DFT results

ordered Hf0.5Zr0.25Ti0.25O2 [I-4, no. 82] by PBE → formation energy -3.39 eV atom⁻¹
CdBaNa2Sb2 [Pmc2_1, no. 26] by PW91 (remark: doubtful: it includes the strain energy of another functional's geometry) → formation energy -0.63 eV atom⁻¹